Calculated properties

| formula | space group | case | functional | remark | CBM effective mass [m₀] |
|---|---|---|---|---|---|
| α-quartz GeO₂ | - | +3% (0001) biaxial strain | LAK | - | 0.40 |
| Pb₂SnTiO₆ | P4/mmm | - | r²SCAN+rVV10 | doubtful: the differences between the cells may be largely numerical noise or rounding | 0.78 |
| vacancy-ordered double perovskite Rb₂SnCl₆ | - | - | AM05 | - | 0.55 |
| Sn2BiNbO6 | Pmm2 | - | PBE | - | 0.97 |
| SrZrO3 | Pnma | - | RPBE | - | 0.67 |
| Sr₂HfTiO₆ | I4/m | - | PBE | doubtful | 0.81 |
| CdPTe₃ | C2/m | - | PBE+D3(BJ) | - | 0.34 |
| Sn₃GeO₈ | C2/m | - | PBE | - | 0.19 |
| Sc₅AlN₆ | P31m | - | r²SCAN | - | 0.49 |
| CdMg3Sn2O8 | Imm2 | +2.25% shear strain between [010] and [100] | PBE | - | 0.26 |
| Cd₂Zn₄S₃Te₃ | Cm | - | PBE | - | 0.10 |
| Mg₂Zn₃O₅ | Cm | -1% (001) biaxial strain | AM05 | - | 0.25 |